Calculations on Sb on Au's site at the coherent twin boundary on (111) in Au [Fm-3m] with r²SCAN (VASP) (remark: not checked against measurements) yield a segregation energy at the site closest to the fault plane (negative = bound) of -0.054 eV.